Computed values

Within rev-vdW-DF2, the band of the Si-O stretch of O bonded to Hf and Si (mixed with the Hf-O stretch of O bonded to Hf and Si; one mode per cell) at the reacting site after the step O-Hf(NEtMe)(OH)2* + H2O → O-Hf(OH)3* + HNEtMe (earlier: Hf(NEtMe)4 binds at O-H and loses NEtMe as HNEtMe, then H2O replaces the grafted group's NEtMe with OH, releasing HNEtMe (twice)) on SiO₂(101) (α-cristobalite, 4.9 single silanols/nm²) (A_cell = 1.6 nm²) (remark: not checked against measurements; the product may have lower forms) is found to have an infrared intensity (per cell, field normal to the surface) of 330 km/mol.